Simulation summary

## the gas-phase dissociation SiEt2Cl⁺ → SiEtCl + C2H5⁺
ωB97M-V//ωB97X-D3(BJ) results
remark: not checked against measurements
energy change on dissociation at 0 K: 3.71 eV

## gaseous YCl3(OMe2), name: trichloro(dimethyl ether)yttrium
ωB97M-V//ωB97X-D3(BJ) results
ΔE_relax (cation, neutral geometry → cation geometry): -1.10 eV

## electron-impact fragmentation of SOF2 gas into the cation SOF⁺ and the atomic anion F⁻
ωB97M-V//ωB97X-D3(BJ) results
remark: not checked against measurements
thermochemical onset at 0 K: 10.42 eV

## uncovered W(110) vs. NH2/NH-terminated amorphous Si3N4 (4.3 and 4.3 per nm² respectively), initial uptake of dichlorobis(cyclopentadienyl)hafnium after the inhibitor acetic acid (100 Pa; a layer with a one-molecule gap in each cell wherever it stays), precursor at 10 Pa
transition-state theory on r2SCAN+rVV10 (no better than guessing on published processes) results
remark: this method missed its lab check on sticking probabilities; first steps on ideal surfaces, not a film's selectivity; one patch of a glass that a learned potential made; the limits are for a further step that takes 1 s or no time; the reference surface relaxed to a lower form; the slab has a lower form; this approach missed its lab check on selectivity; uptake on Si3N4 may be too low; uptake on W(110) is rough
lower bound on the base-10 logarithm of the uptake rate on W(110) relative to Si3N4 at 150 °C: 3.2
lower bound on the base-10 logarithm of the uptake rate on W(110) relative to Si3N4 at 250 °C: 0.4
lower bound on the base-10 logarithm of the uptake rate on W(110) relative to Si3N4 at 350 °C: 0.3
upper bound for the uptake rate on W(110) relative to that on Si3N4, as log10, at 150 °C: 7.5
upper bound for the uptake rate on W(110) relative to that on Si3N4, as log10, at 250 °C: 6.4
upper bound for the uptake rate on W(110) relative to that on Si3N4, as log10, at 350 °C: 5.5

## Al7BN8 [Cm], Mo_B defect, an ordered alloy
r²SCAN results
remark: the spin is unsure
Mo site-projected magnetic moment inside the PAW augmentation sphere, defect charge -1: 2.92 Bohr magnetons

## Si (silicon), C_i-As_Si associate, charge +1, C1 symmetry, local vibrational mode: the 2nd highest of 2, mainly a stretch of Si-C
r²SCAN results
harmonic isotope shift ν(¹³C) − ν(¹²C) for substitution of the defect C atom: -26.7 cm^-1
²⁸Si→³⁰Si isotope shift of the harmonic frequency for one Si atom 1.74 Å from the defect's C: -6.8 cm^-1

## extra Ru atom in organosilicate glass (SiCOH) with one methyl group to each Si, charge +1, Fermi level at mid-gap, mean over cells' lowest sites
PBEsol on r2SCAN geometries results
remark: not checked against measurements; the glass is a bond-switching model; this method may prefer other sites
E_sol (ref. bulk Ru): 5.67 eV
solution energy relative to a free ruthenium atom: -2.10 eV

## CH2NC(CH3)NC adsorbed on the Ru (10-15) facet
optB88-vdW//rev-vdW-DF2 results
remark: the same calculation in rev-vdW-DF2 missed its lab check
E_form (ref. CH4(g), NH3(g), H2(g)): 3.44 eV

## the gas-phase dissociation nPr → CH3CH2CH + H, parent molecule: propyl radical
CCSD(T)//ωB97X-D3(BJ) results
remark: not checked against measurements; a ground state's spin is unsure
D_0: 4.59 eV

## low-density a-InGaZnO4 (ρ = 5.53 g/cm³), Zn atom (bonded to 3 O; to 4 O without the defect; 3.23 Å from the defect) at an O vacancy holding one H (charge -1; as H on metal; the missing O was bonded to 2 In and 1 Ga; nearest metals In at 1.4 Å, In at 2.1 Å, Ga at 2.7 Å, Ga at 3.2 Å and Zn at 3.2 Å)
r²SCAN results
remark: not checked against measurements; a learned potential made the glass; it may ionize in a larger cell; metals trap two of the electrons, and in HSE06 such forms are almost never as stable as charge +1; without the cell's charged background, about 0.2 eV higher per unit of positive charge; with the core hole its sign may differ
initial-state ΔBE(Zn 1s) vs. the Zn mean in the defect-free film: 0.55 eV
initial-state chemical shift of the Zn 1s XPS binding energy from the same atom's defect-free value: 0.00 eV

## aqueous conversion of [In(NH2OH)(H2O)5]³⁺ (octahedral, singlet, ligand bound by 1 O on N, protonated at amine N) to [In(NH2OH)(H2O)6]³⁺ (capped octahedral, singlet, ligand bound by 1 O on N, protonated at amine N), balanced by liquid water; ligand, in any protonation state: hydroxylamine
PBE0-D3(BJ)/SMD//B3LYP-D4 with no outer waters results
remark: not checked against measurements
change in standard Gibbs free energy at 25 °C: 17.4 kJ mol⁻¹

## interstitial O in a non-crystalline In-Ga-Zn mixed oxide (In:Ga:Zn = 2:3:1 by moles of metal), at a site where it rests at charge 0 as a peroxide ion, with O bonded to Ga at 1.89 Å, In at 2.37 Å, and O bonded to Ga at 1.94 Å, In at 2.20 Å, Fermi level at the conduction band minimum, against ½O2
HISS results
remark: a learned potential made the glass; not checked against measurements, and a related check on crystals missed; a single hole may be bound too weakly; one site in one model
E_f (q = -1): 0.21 eV

## reaction Ni(EtCp)2* → Ni(EtCp)* + (EtCp)* on Al/Ni-terminated NiAl(110)
rev-vdW-DF2 results
remark: this method puts whole depositions too far uphill
reaction energy E_rxn, non-interacting separate adsorbates: -1.71 eV

## gas-phase dissociative electron attachment e⁻ + AlH2(OtBu) → AlH2⁻ + OtBu
r2SCAN-D4//ωB97X-D3(BJ) results
remark: not checked against measurements
thermochemical onset at 0 K: 3.80 eV

## formation of C5H5* and SiCl* from cyclo[CH(SiCl)CHCHCHCH]* on PtSi(011) with Si termination (lattice constants b < a < c)
rev-vdW-DF2 results
Si-C bond length in the transition state (breaking bond): 3.33 Å
magnitude of the imaginary frequency at the transition state in the rigid-slab approximation: 66 cm^-1
net Bader charge of the adsorbate at the transition state: -0.19 e
zero-point vibrational energy correction to the forward reaction barrier: -0.04 eV

## the gas-phase ion-pair formation e⁻ + VCl2 → VCl⁺ + Cl⁻ + e⁻
ωB97M-V//ωB97X-D3(BJ) results
remark: not checked against measurements
thermochemical onset at 0 K: 8.55 eV

## gas-phase dissociation n-C4H10⁺ → CH3CHCH2CH3⁺ + H, parent molecule: butane
ωB97M-V//ωB97X-D3(BJ) results
remark: not checked against measurements
energy change on dissociation at 0 K: 1.10 eV

## Bi2Ta3S6 [P6_3/mcm], r2SCAN structure
r²SCAN results
(ρ₀λ)_a, constant mean free path: 30.8 ×10⁻¹⁶ Ω m²
product of bulk resistivity and electron mean free path for current along c, with constant mean free path: 50.6 ×10⁻¹⁶ Ω m²
ρλ (constant λ, from direction-averaged σ): 35.5 ×10⁻¹⁶ Ω m²

## LaPd5 [P6/mmm], r2SCAN structure
r2SCAN+SOC + Boltzmann transport with a constant mean free path results
remark: not checked against measurements
orbital MR (B ⊥ I, Bλ = 100 T nm, three-axis average): 2.7 %
orbital MR (B ⊥ I, Bλ = 1000 T nm, three-axis average): 58 %
longitudinal orbital magnetoresistance Δρ/ρ at Bℓ = 100 T nm, averaged over three axes: 1.5 %
longitudinal orbital magnetoresistance Δρ/ρ at Bℓ = 1000 T nm, averaged over three axes: 25 %

## aqueous half-reaction [Ru(OH)5(H2O)]⁻ + H⁺ + e⁻ ⇌ [Ru(OH)4(H2O)2]⁻
ωB97M-V/SMD//B3LYP-D4 with 12 explicit outer waters results
remark: the method's mean absolute error on like measurements is 0.19 V
E° vs SHE: 0.81 V

## delta′-Al3Li [Pm-3m], r2SCAN structure
LAK + Boltzmann transport with a constant mean free path results
remark: the same calculation in r2SCAN missed its lab check; the mean Hall coefficient's sign depends on the scattering that is assumed
ordinary Hall effect (OHE) coefficient at 295 K (weak field, negative for electrons): -0.113 ×10⁻¹⁰ m³/C

## amorphous In-Ga-Zn oxide (In:Ga:Zn = 2:1:1), O atom (bonded to 1 In, 1 Ga and 1 Zn; 2.22 Å from the defect) at an O vacancy (charge +2; the missing O was bonded to 3 In and 1 Zn; nearest metals Zn at 2.1 Å, In at 2.2 Å, In at 2.8 Å, In at 2.9 Å and Ga at 3.1 Å)
r²SCAN results
remark: such values missed their lab check; a learned potential made the glass; includes a lasting rearrangement of the glass
electric quadrupole coupling constant C_Q of the O-17 nucleus: 3.94 MHz
ηQ: 0.26

## Ruddlesden-Popper Sr2TiO4 with 1 La and 1 Na substituting for Sr per 4 formula units, lowest arrangement found, stress-free, space group Cm, the ideal Ruddlesden-Popper cell's axes a ≤ b
PBEsol on r2SCAN+rVV10 geometries results
remark: not checked against measurements
average a-axis dynamical effective charge of strontium: 2.37 e
⟨Z*bb⟩ of Sr: 2.37 e
Born effective charge along c averaged over all Sr ions: 2.73 e
average a-axis dynamical effective charge of titanium: 6.86 e
⟨Z*bb⟩ of Ti: 6.85 e
Born effective charge along c averaged over all Ti ions: 4.91 e

## quartz (silica) [P3_221], S_i diffusion, path: the lowest for long-range travel along one line, charge 0
r²SCAN results
remark: not checked against measurements
migration barrier: 0.93 eV

## Si2Cl6 adsorbed on bare anatase TiO2(101), coverage 0.86 per nm², intact
HSE06-D3//r2SCAN+rVV10 results
remark: not checked against measurements; at best metastable, as a reacted form is lower in r2SCAN+rVV10
adsorption energy (negative if bound): -1.11 eV

## Si-doped InGaZnO4 (R3m, 11.1% of Zn sites substituted, 1.4×10²¹ cm⁻³), crystal with Ga and Zn in separate layers, periodic array of neutral dopants, at the undoped r2SCAN lattice, no spin-orbit coupling
TASK on r2SCAN geometries results
remark: not checked against measurements
Fermi level relative to the conduction band minimum in the rigid-band model of the undoped host with the same number of electrons: 1.793 eV
DOS(EF) of the pristine host under equivalent rigid-band electron doping: 3.1e+21 per eV per cm³

## vacuum-separated Hf0.5Zr0.5O2 (011) slab containing 8 cation planes and constructed from the non-centrosymmetric orthorhombic structure (space group Pca2_1), polar axis c, Hf and Zr in alternate planes, 1×2 cell, with 3 × (F⁻ added on the positive face and O replaced by F on the negative face) per 75 Å² cell
r2SCAN on r2SCAN+rVV10 geometries results
remark: not checked against measurements; includes the effect of the field from its faces' net charge
area-normalized excess energy ΔE/2A (average of both faces, relative to the crystal and free HF and H2O at 0 K): 0.712 J m⁻²
excess energy over the bulk monoclinic (P21/c) polymorph and free HF and H2O molecules at 0 K: 262.9 meV per cation

## the gas-phase dissociative electron attachment e⁻ + NbO(OH)3 → Nb(OH)3⁻ + O
PBE0-D3(BJ)//ωB97X-D3(BJ) results
remark: not checked against measurements
thermochemical onset at 0 K: 7.37 eV

## gas-phase dissociation BCl(NMe3) → B(NMe3) + Cl
CCSD(T)//ωB97X-D3(BJ) results
remark: not checked against measurements
D_0: 4.84 eV

## aqueous [Cu(CH2N5)(OH)(H2O)3], square pyramidal, doublet, ligand bound by 1 ring N; ligand, in any protonation state: 5-aminotetrazolate
ωB97M-V/SMD//B3LYP-D4 with no outer waters results
HOMO energy: -8.784 eV
LUMO energy level (E_LUMO, potentially a diffuse state): -0.361 eV
continuum solvation free energy ΔG_solv: -135.5 kJ mol⁻¹
molecular electric dipole moment: 3.18 D

## isolated neutral He–Xe atom pair, lowest electronic state found, relative to the separate atoms
scalar-relativistic CCSD(T) results
remark: the same calculation in r2SCAN missed its lab check on noble gases' repulsion below 80 eV
V(r = 0.45 Å): 361.3 eV
V(r = 0.5 Å): 278.8 eV
V(r = 0.6 Å): 171.6 eV
V(r = 0.7 Å): 108.2 eV
V(r = 0.8 Å): 70.03 eV
V(r = 0.9 Å): 47.08 eV

## ZnO (zinc oxide), N_O-N_O associate, charge +1, spin 1/2, about C1 symmetry, nucleus: Zn with 3 O at 1.92 to 1.93 Å and 1 N at 2.11 Å, 2.82 Å from the atom with the most spin
DD-PBE0 on HSE06 geometries results
remark: this charge is never the stable one
zinc-67 nuclear quadrupole coupling constant (NQCC): 40.2 MHz
spin density integrated over the atom's Voronoi cell: 0.025 electrons